DFT results

| crystal | symmetry | system | method | remark | result |
|---|---|---|---|---|---|
| Sn-substituted beta-Ga₂O₃ (C2/m, Ga-site fraction 1.67%, dopant concentration 6.3×10²⁰ cm⁻³) | - | neutral dopants periodically arranged on C_s sites with 6-fold oxygen coordination, undoped lattice constants from r2SCAN, SOC omitted | LAK on r2SCAN geometries | not checked against measurements | doped-to-undoped band velocity ratio at the Fermi surface, corrected for supercell band folding 1; spectral weight of the unfolded band at the Fermi surface 98 %; proportion of the band's wavefunction weight on Sn sites at E = E_F 3.0 %; host band weight on the substitution site before doping (at the Fermi surface) 0.9 % |
| Cu(100) with 3.9×10¹⁴ I/cm² on its terrace | - | etch step *CuI + *I → CuI2(g) (the Cu is an adatom, and takes I from the terrace), 1.01 nm^2 surface supercell | RPBE//r2SCAN+rVV10 | not checked against measurements | barrier height 0.00 eV; activation energy of the reverse reaction, measured from the adsorbed products 0.04 eV |
| SiMe3(NHSiMe3) adsorbed on bare InP(110) | - | coverage 0.68 per nm², intact | ωB97M-V//r2SCAN+rVV10 | the same calculation in r2SCAN+rVV10 missed its lab check | energy of adsorption, negative when adsorption is favorable -1.21 eV |
| MoF₆/Mo(111) adsorption system | - | - | rev-vdW-DF2 | this method missed its lab check | E_ad (negative = bound) -3.25 eV; formation energy (reference species: Mo(s), HF(g), H₂(g)) -4.69 eV |
| gaseous BCl2(OSiH3) | - | name: dichloro(siloxy)borane | B2GP-PLYP-D3(BJ)//ωB97X-D3(BJ) | not checked against measurements; the ion is at best metastable | adiabatic electron affinity EA_ad -0.07 eV; first VDE of the corresponding monoanion 1.64 eV |
| methylated amorphous SiO₂ with 2.8 Si-CH₃/nm² and 1.4 OH/nm² (model of SiOCH) | - | reaction SiMe3(NHSiMe3) → hmds* + H* (by N-H scission, opening one of the surface's Si-O bonds; SiMe3(NHSiMe3) = hexamethyldisilazane), 1.45 nm² slab cell, gas phase at 10 Pa | transition-state theory on r2SCAN+rVV10 | this method missed its lab check on sticking probabilities; a higher saddle may lie on the way; one patch of a glass that a learned potential made; the product can fall back, so it assumes a further step that takes 1 s; the saddle may be that of another motion; the slab may have a lower form; with estimated vibrations | log10 of the net rate per site in s⁻¹ at 150 °C, ignoring competing reactions -29.0; log10 of the net rate per site in s⁻¹ at 250 °C, ignoring competing reactions -26.5; log10 of the net rate per site in s⁻¹ at 350 °C, ignoring competing reactions -24.9; log10 of the net rate per site in s⁻¹ at 450 °C, ignoring competing reactions -23.7 |
| H2O/2OH defect from one additional water molecule in amorphous In-Ga-Zn-O (cation composition 1:3:2) | - | at a site beside a void where it rests at charge 0 as two hydroxyls, with O bonded to Ga at 1.91 Å, Zn at 2.05 Å, and O bonded to Zn at 2.03 Å, Zn at 2.06 Å, In at 2.17 Å | HSE06 (relaxed in HSE06) | a learned potential made the glass; not checked against measurements, and a related check on crystals missed; one site in one model; includes a lasting rearrangement of the glass | reaction energy for dissociation of the molecule into two hydroxyls -1.34 eV |
| gas-phase reaction RuI3 + NH3 → RuI2(NH2) + HI | - | - | PBE0-D3(BJ) | - | magnitude of the imaginary frequency at the transition state 429 cm^-1; d_TS(N-H), breaking bond 2.058 Å; d_TS(Ru-I), breaking bond 2.864 Å; forming I-H bond length in the transition state 1.648 Å; forming Ru-N bond length in the transition state 1.960 Å |
| Pca2_1 HfO₂ (111) slab in vacuum (5 cation layers) | - | polar axis along c, clean surfaces | r2SCAN+rVV10 | this method missed its lab check | percentage change from bulk in the separation of cation layers 1 and 2 (labelled from the positively polarised face) 0.2 %; percentage change from bulk in the separation of cation layers 2 and 3 (labelled from the positively polarised face) 0.6 %; percentage change from bulk in the separation of cation layers 3 and 4 (labelled from the positively polarised face) 0.6 %; percentage change from bulk in the separation of cation layers 4 and 5 (labelled from the positively polarised face) 0.1 % |
| BuSH adsorbed on Si(100)-(2×1), with one OH and one H on each dimer, and every OH on the same side of the row | - | non-dissociative adsorption, θ = 0.85 nm⁻² | ωB97M-V//r2SCAN+rVV10 | not checked against measurements | energy of adsorption, negative when adsorption is favorable -0.65 eV |
| amorphous indium gallium zinc oxide with an atomic ratio of In:Ga:Zn = 4:1:1 | - | O atom (bonded to 2 In and 1 Ga; 3.46 Å from the defect) at interstitial H (charge -1; as a hydroxyl; nearest metals Ga at 2.5 Å, Zn at 2.7 Å, In at 2.7 Å, Zn at 3.1 Å and In at 3.2 Å) | LAK on r2SCAN geometries | such values missed their lab check; a learned potential made the glass; it may ionize in a larger cell; metals trap two of the electrons, and in HSE06 such forms are almost never as stable as charge +1 | nuclear quadrupole coupling constant C_Q of ¹⁷O -3.45 MHz |
| CoSi | P213 | free-standing 0.78 nm diameter [100] nanowire, 20 atoms per repeat, as Co10Si10, 300 K, current along the wire | r²SCAN | not checked against measurements; magnetic here, unlike the bulk, perhaps spuriously; functionals differ widely on its moments | ballistic conductance for a Fermi level shift of -0.2 eV 2.54 G₀; ballistic conductance for a Fermi level shift of -0.1 eV 2.30 G₀; ballistic conductance for a Fermi level shift of +0.1 eV 1.46 G₀; ballistic conductance for a Fermi level shift of +0.2 eV 1.59 G₀ |
| C2H2 adsorbed on Ir(111) | - | - | detailed balance with unit sticking on optB88-vdW//rev-vdW-DF2 | the same calculation in rev-vdW-DF2 missed its lab check on binding energies | lg(k_des/s⁻¹) at T = 200 °C -13.0; lg(k_des/s⁻¹) at T = 300 °C -7.7; lg(k_des/s⁻¹) at T = 400 °C -4.0 |
| uncharged aqueous species [Sn(C₆H₄O₂)(H₂O)₂] | - | seesaw, singlet, ligand bound by 2 phenolic O; ligand, in any protonation state: catecholate | ωB97M-V/SMD//B3LYP-D4 with 12 explicit outer waters | - | total IAO charge of the explicit outer hydration shell -0.04 e |
| amorphous indium gallium zinc oxide with an atomic ratio of In:Ga:Zn = 5:1:3 | - | metal atom (of those within 4 Å) whose 1s level changes most at an O vacancy (charge +2) | r2SCAN ΔSCF | not checked against measurements; a learned potential made the glass; some sites aren't minima in HSE06; some sites include a lasting rearrangement of the glass | 1σ spread of the In 3d core-level binding-energy shift over 10 sites where that atom is In 0.30 eV |
| atomic C adsorbate/tetragonal MoSi₂(112) (Si-terminated) | - | - | rev-vdW-DF2 | this method missed its lab check; the surface itself rearranges | formation energy w.r.t. CH₄(g) + H₂(g) 2.27 eV |